Task: estimate the RPBE result for a monoclinic Cu7 Mg1 V10(001) slab (C2/m).
Answer: energy of oxygen adsorption with the revised Perdew–Burke–Ernzerhof (RPBE) functional 0.24 eV, RPBE Ead(CO) -0.79 eV and ΔE_O* − ΔE_CO* from RPBE 1.04 eV

Task: estimate the DD-RSH-CAM with spin-orbit coupling result for tetragonal Cd6 Hg3 Li2 Se8 Sn1 Te4 (P4̄).
Answer: calculated DD-RSH-CAM minimum direct gap minus fundamental gap 0.00 eV

Q: What does derived from HSE06, and from the study of self-trapping (r²SCAN+rVV10, with the carrier's self-interaction removed), with any spin-orbit correction give for monoclinic Ca1 H1 Na1 O1 (Cm)?
A: The calculated separation of the self-trapped hole level from the CBM (any SOC correction included in the gap) is 3.17 eV.

Q: What does r²SCAN give for tetragonal Be4 O5 Zn1 (I4̄)?
A: The heat of formation is -2.7 eV atom⁻¹.

Task: estimate the r²SCAN result for tetragonal Ge2 Nb5 Sb1 (I4/mcm).
Answer: net spin moment 0.0 μB per atom

Q: What does HSE06 give for orthorhombic B3 Ba5 Br1 O9 (Pnma)?
A: The calculated VBM–CBM gap is 5.6 eV.

Q: What does r²SCAN, with faces that a learned potential relaxed and DFT didn't give for tetragonal Ba3 K1 O10 Sn2 Ta1 (P4/mmm)?
A: The formation energy of a 5 nm nanoparticle from MLIP-relaxed slabs (no DFT relaxation) is -2.553 eV atom⁻¹.

Q: What does r²SCAN give for moganite (SiO₂)?
A: The shear modulus of elasticity is 29 GPa and the Young's modulus of elasticity is 64 GPa.
When SiO2 (amorphous, fused quartz) is measured, the shear modulus is 31.2 GPa (298 K). When SiO2 (amorphous, vitreous) is measured, the Young's modulus is 73 GPa (298 K).

Q: What does r²SCAN give for trigonal C12 F9 Hf8 Zr8 (P3̄m1)?
A: The bulk modulus B is 144 GPa.

Task: estimate the r²SCAN+U, scaled to measurement result for monoclinic La1 Mg1 O6 Sb1 Sr1 (P2₁).
Answer: Eem(Mn²⁺) from r²SCAN+U 1.87 eV

Q: What does r²SCAN give for tetragonal As1 Ni1 P1 Zr1 (P4/nmm)?
A: The net spin moment is 0.0 μB per atom.

Task: estimate the r²SCAN result for rhombohedral O3 Sb1 Sc1 (R3̄).
Answer: bulk modulus B 29 GPa